r2SCAN run on H interstitial in amorphous In-W-O (In:W = 5:1), simulation cell of 165 atoms, sample ID 6, Fermi level at the conduction band bottom, energies vs. ½H2 (remark: a learned potential made the glass; the activation energy is too high, to judge by measurements on In-Ga-Zn oxides) finished: lowest formation energy plus long-range migration barrier (charge +1) = 0.34 eV
HISS run on H interstitial in amorphous In-Zn-O (In:Zn = 5:1), mean over samples, EF = E_CBM, vs. ½H2 (remark: a learned potential made the glass; the activation energy is too high, to judge by measurements; some of HISS's saddles weren't converged) finished: lowest formation energy plus long-range migration barrier (charge +1) = 0.00 eV